the CdTe(110)/La2TiO5(001) interface was studied in r2SCAN+rVV10 with HSE06 band edges, where its valence offset (film less substrate) equals 1.62 eV and its conduction offset (film less substrate) equals -2.19 eV.
the Bi4Si3O12(110)/CaHI(001) interface was studied in r2SCAN+rVV10 with HSE06 band edges, where its valence offset (film less substrate) equals -1.39 eV.
Within r2SCAN+rVV10 with HSE06 band edges, the Ag2BaS2(0001)/Rb2PtCl6(111) interface is found to have a valence offset (film less substrate) of 2.18 eV and a conduction offset (film less substrate) of 1.16 eV.
P4/n SrBr2(110) on P-421m BaSe3(101) was studied in r2SCAN+rVV10 with HSE06 band edges, where its valence offset (film less substrate) equals -1.90 eV and its conduction offset (film less substrate) equals 1.76 eV.